Formula  Space group  Case  Theory  Computed largest gap near E<sub>F</sub> [eV]  Computed energy gap between occupied and unoccupied states [eV]  lab value
InGa<sub>3</sub>Se<sub>3</sub>S  -  Zn at the Ga position (next to 1 In, 1 S and 2 Se) in a sheet, 1 in 12  GGA-PBEsol  1.277  0.104  -
double perovskite Sr2AlTaO6  Fm-3m  V substituting for Ta, 1 in 4  GGA-PBEsol  1.797  1.760  -
GaAl6P2As5  R3m  -  GGA-PBEsol  1.204  1.204  -
monoclinic Ga<sub>2</sub>Se<sub>3</sub>  -  Cd at the Ga position (site 2 of 2), 1 in 20  r²SCAN  1.459  0.000  undoped Ga2Se3 (β, Cc): band gap 1.96 eV (300 K, indirect, electroabsorption)